* underdense amorphous InGaZnO4 of density 4.75 g/cm³, O atom (bonded to 1 In, 1 Ga and 1 Zn at 1.89 to 2.09 Å), defect-free, quenched sample 6: LAK on r2SCAN geometries (remark: such values missed their lab check; a learned potential made the glass) electric quadrupole coupling constant C_Q of the O-17 nucleus 3.95 MHz
* α-cristobalite SiO2(101) with 4.9 single Si-OH groups per nm², reaction O-Sn(NMe2)3* + NH3 → O-Sn(NH2)(NMe2)2* + HNMe2 (co-reactant's ligand exchange; following O-H* + Sn(NMe2)4 → O-Sn(NMe2)3* + HNMe2; the grafted Sn is bonded to one O of the surface), 1.63 nm² cell: rev-vdW-DF2//r2SCAN+rVV10 (remark: not checked against measurements) E_ads before reaction (negative = bound) -0.71 eV, energy of the separated products relative to the separated reactants 0.07 eV, energy of the separated products relative to the separated reactants, at the best site found -0.04 eV, reaction energy from separated reactants to adsorbed products, before desorption -0.70 eV, desorption energy of the gaseous product 0.77 eV
* gas-phase reaction BF3 + H2O → BF2(OH) + HF: PBE0-D3(BJ) (remark: not checked against measurements; the barrier from the reactants' complex may be much higher) ΔH^‡ at 298 K for one step, referenced to isolated reactants 57.0 kJ/mol, activation entropy ΔS‡ at 298 K and 1 bar, elementary step, referenced to the isolated reactants -142 J/(mol K)
* (2×2)-O/Ru(0001) (0.25 ML, hcp hollow), N atom (bonded to H, C and N) of intact adsorbed benzotriazole, coverage 0.99 per nm²: RPBE ΔSCF on r2SCAN+rVV10 geometries (remark: not checked against measurements) core-level N 1s binding-energy shift (relative to N bonded to H, C and N in gaseous benzotriazole, after adding the adsorbate-free surface's work function) -1.28 eV
* gas-phase reaction CH2CHOH → C2H2 + H2O: RPBE//PBE0-D3(BJ) (remark: not checked against measurements) reaction enthalpy at 298 K 118.8 kJ/mol
* a-Si3N4 with 4.3 NH2/nm² and 4.3 NH/nm², reaction NH2* + aniline → NHPh* + NH3, 1.16 nm² cell, gas at 10 Pa: transition-state theory on rev-vdW-DF2//r2SCAN+rVV10 (remark: this method missed its lab check on sticking probabilities; its edge-sharing tetrahedra may be unusually reactive; one patch of a glass that a learned potential made; the adsorbed and transition states count from slightly different forms of the surface; the slab has a lower form; with estimated vibrations) Arrhenius activation energy referenced to the adsorbed state at 250 °C 1.67 eV, log10 of the rate constant from the adsorbed state in s⁻¹ at 250 °C -4.5
* the gas-phase dissociation Y(tBu)Cl2 → Y(tBu)Cl + Cl: PBE0-D3(BJ)//ωB97X-D3(BJ) (remark: not checked against measurements) bond dissociation energy D_0 5.31 eV
* bare TiN(100), reaction [CH3O]* + HfCl4 → Cl* + [CH3O]HfCl3 at a full inhibitor layer of trimethoxy(propyl)silane (bound by Si(nPr)(OMe)3 → SiC5H13O2* + CH3O*; 1.7 per nm²), 1.78 nm² cell, gas at 10 Pa: transition-state theory on rev-vdW-DF2//r2SCAN+rVV10 (remark: not checked against measurements; from a constrained structure, not a true saddle; its electronic state is in doubt; the top may be a constrained point on the way into the layer; with estimated vibrations) log10 of the rate constant from the adsorbed state in s⁻¹ at 250 °C 9.3